DFT results

PBEsol predicts that the (001) face of RhAsTe [P213, cubic] (6.2 Å film) has an electron affinity of 4.55 eV.

PBEsol gives the (010) face of ordered La2Br2.5Cl0.5 [C2/m, monoclinic] (4.0 Å film) an electron affinity of 2.35 eV.